formula; space group; method; remark; net magnetic moment μ [μB/atom]; lab value
LiVN2 (lithium vanadium nitride); I-42d, No. 122; r2SCAN; -; 0.00; -
Mn2FeCo3Si3 (manganese iron cobalt silicide); Amm2, No. 38; r2SCAN; -; 1.25; -
Cu3Ni2S12 (copper nickel sulfide); P2/m, No. 10; r2SCAN+rVV10; the magnetic order is undecided; 0.10; -
Ac2AgO4 (actinium silver oxide); I4/mmm, No. 139; r2SCAN; -; 0.00; -
LaFeNi8Si4 (lanthanum iron nickel silicide); I4/mcm, No. 140; r2SCAN; the magnetic order is undecided; 0.18; -
CsK4CuO3 (cesium potassium copper oxide); P4/mmm, No. 123; PBE; -; 0.00; -
NiMnO3 (nickel manganese oxide); R3c, No. 161; r2SCAN+rVV10; -; 0.20; NiMnO3 (R-3): saturation moment per atom 0.152 μB (0 K)
Ca-Pt compound CaPt; Pnma, No. 62; r2SCAN; -; 0.00; -
Li2SiO3; Cmc21; r2SCAN+D4; -; 0.00; -
BaPbP2Se6; P-1, No. 2; r2SCAN+rVV10; -; 0.00; -
Li2RhGe; F-43m; PBE; -; 0.00; -
KAlSiS4; P4/nbm, No. 125; r2SCAN; -; 0.00; -
barium monoferrite; Ima2, No. 46; r2SCAN+U; -; 0.00; -
Ta4OsSiB2; I4/mcm, No. 140; PBE; -; 0.00; -
CuGaO(PO4); C2/c; r2SCANh; -; 0.00; -
V-Ni-Be compound V2Ni3Be; P63/mmc, No. 194; r2SCAN; -; 0.65; -
La2Mn2O5; Ima2; r2SCAN+U; -; 0.00; -
corundum-type titanium(III) oxide; R-3c, No. 167; r2SCAN+rVV10; -; 0.00; -
U2Os3Si (uranium osmium silicide); P63/mmc, No. 194; r2SCAN; the magnetic order is undecided; 0.44; -
Na-Pt-Zn-In compound NaPt6Zn4In; I4/mmm, No. 139; r2SCAN; -; 0.00; -
FeAlMoO6 (iron aluminum molybdenum oxide); Immm, No. 71; PBE; -; 0.00; -
Rb2Li3GaO4 (rubidium lithium gallium oxide); Ibam, No. 72; r2SCAN; -; 0.00; -
LaFeO3; P31c; r2SCAN+U; -; 0.00; LaFeO3 (orthorhombic perovskite, Pnma): saturation moment per atom 0.0088 μB (single crystal, in a saturating field, weak ferromagnetic moment of canted antiferromagnet)
BaFe4S7 (barium iron sulfide); Cm, No. 8; r2SCAN; -; 0.00; -
SrAu2In2; Pnma; r2SCAN; -; 0.00; -
Hg-In-Bi compound Hg2In4Bi3; R-3m, No. 166; r2SCAN; -; 0.00; -
MgMn2Ga2Si (magnesium manganese gallium silicide); P4mm, No. 99; r2SCAN+rVV10; -; 0.00; -
Lu-Cu-In compound LuCu4In; F-43m, No. 216; r2SCAN; -; 0.00; -
CsMn2GaO6 (cesium manganese gallium oxide); Cmcm, No. 63; r2SCAN+U; the magnetic order is undecided; 0.60; -
NaAgTe; Pnma; PBE; -; 0.00; -
MnTaF8; C2; r2SCAN+U+rVV10; the magnetic order is undecided; 0.00; -
CaRu2Os2B4 (calcium ruthenium osmium boride); P-4m2, No. 115; PBE; -; 0.00; -